Simulation summary

Compound	Symmetry	System	expt.	Functional	Remark	Surface energy [J/m^2]
La3B2N4 (100) surface	#71	7.2 Å film	-	r²SCAN+SOC	-	1.39
anatase TiO2	I41/amd	(101) surface, 14.0 Å film	TiO2 (anatase, I41/amd): mean surface energy 0.74 J/m² (anhydrous surface)	Buckingham (force field)	-	1.40
HfZrCS	R3m	(11-20) surface, 6.7 Å film	-	HISS	doubtful: it includes the strain energy of another functional's geometry	2.58
IrPdSi2 (010) surface	#11	3.5 Å film	-	DFT-PBEsol	-	1.87
ScAgGe (11-20) surface	#187	8.6 Å film	-	r²SCAN+SOC	doubtful: it includes the strain energy of another functional's geometry	1.33
Ba3Ge4 (010) surface	#71	5.0 Å film	-	HISS	doubtful: it includes the strain energy of another functional's geometry	0.74
FePd2Cu (110) surface	#123	5.8 Å film	-	optPBE-vdW	doubtful: it includes the strain energy of another functional's geometry	1.67
LiAuP2 (010) surface	#12	14.5 Å film	-	r²SCAN+SOC	doubtful: it includes the strain energy of another functional's geometry	0.84
W5Cr (100) surface	#12	9.3 Å film	-	MS-B86bl	doubtful: it includes the strain energy of another functional's geometry	3.94
LuNi (010) surface	#62	6.0 Å film	-	SOGGA	doubtful: it includes the strain energy of another functional's geometry	1.66
CdSe (100) surface	#59	8.6 Å film	-	r²SCAN+SOC	doubtful: it includes the strain energy of another functional's geometry	0.32
Ni2As (111) surface	#225	15.6 Å film	-	DFT-r2SCAN	-	0.95
SnGeO4 (001) surface	#12	14.8 Å film	-	DFT (LDA)	doubtful: it includes the strain energy of another functional's geometry	0.74
Hf2Co4Ga3 (010) surface	#12	6.4 Å film	-	DFT-PBEsol	-	1.79
Hf2Ni3Cu4 (001) surface	#12	6.0 Å film	-	SG4	doubtful: it includes the strain energy of another functional's geometry	1.95
KCuSe	P63/mmc	(11-20) surface, 4.1 Å film	-	PET-OMAD-S (machine-learned potential)	-	0.35
La2IrAg	R-3m	(11-20) surface, 12.6 Å film	-	r²SCAN+SOC	-	0.96
PtCu2	P-3m1	(10-10) surface, 4.6 Å film	-	TM	doubtful: it includes the strain energy of another functional's geometry	2.26
corundum-type Ga2O3 (11-20) surface	-	5.0 Å film	-	HISS	doubtful: it includes the strain energy of another functional's geometry	1.61
CaLa2ZrO6 (11-20) surface	#148	8.9 Å film	-	DFT (LDA)	doubtful: it includes the strain energy of another functional's geometry	1.15
Heusler NbNi2Ga (110) surface	#225	4.2 Å film	-	MACE-MPA-0 (machine-learned potential)	-	1.71
TiWO3 (100) surface	#12	20.8 Å film	-	DFT-PBEsol	-	1.33
Ni4Au3 (100) surface	#139	4.1 Å film	-	PBEsol+SOC	-	1.82
Cs3H2F (100) surface	#139	8.7 Å film	-	DFT-PBEsol	-	0.22
Au3In4Sb2	Immm	(010) surface, 9.4 Å film	-	mBEEF	doubtful: it includes the strain energy of another functional's geometry	0.45
Fe5Si (11-20) surface	#164	7.9 Å film	-	DFT-PBEsol	-	2.75
NaBeP (11-20) surface	#194	3.7 Å film	-	DFT-PBEsol	-	0.92
Li2CdTl	F-43m	(110) surface, 4.8 Å film	-	DFT-PBEsol	-	0.65
Tl5BiSe4 (110) surface	#12	8.3 Å film	-	DFT (LDA)	doubtful: it includes the strain energy of another functional's geometry	0.33
Ca2Sn2AsP (110) surface	#99	11.8 Å film	-	PET-OMAD-S (machine-learned potential)	-	0.42
TaNb2Co9 (0001) surface	#166	12.3 Å film	-	SOGGA	doubtful: it includes the strain energy of another functional's geometry	3.08
YbPtGe (001) surface	#62	7.4 Å film	-	DFT-HSE06	doubtful: it includes the strain energy of another functional's geometry	1.28